Simulation summary

r2SCAN + harmonic transition-state theory run on two-Si-backed N dangling-bond trap near the Si3N4-on-Si(001) interface, 0.1 Å into the Si from interface 2, total charge 0, reaction: N-H → bare N + H in a nearby bond (remark: one path at one site in one model; only H's modes are counted; no tunnelling; not checked against measurements) finished: factor by which the forward reaction is faster with hydrogen than with deuterium at 125 °C = 4.6, factor by which the forward reaction is faster with hydrogen than with deuterium at 400 °C = 2.6, deuterium kinetic isotope effect (kH/kD) for the backward reaction at 125 °C = 1.6, deuterium kinetic isotope effect (kH/kD) for the backward reaction at 400 °C = 1.5
r2SCAN + harmonic transition-state theory run on an O vacancy near the interface of amorphous ZrO2 on amorphous Al2O3, 0.1 Å into the amorphous Al2O3 from interface 1, total charge +2, reaction: H in the O vacancy + H on a nearby anion → the vacancy + H2 (remark: one path at one site in one model; only H's modes are counted, with one too many at the saddle; no tunnelling; not checked against measurements) finished: factor by which the forward reaction is faster with hydrogen than with deuterium at 125 °C = 1.7, factor by which the forward reaction is faster with hydrogen than with deuterium at 400 °C = 1.4, deuterium kinetic isotope effect (kH/kD) for the backward reaction at 125 °C = 1.3, deuterium kinetic isotope effect (kH/kD) for the backward reaction at 400 °C = 1.3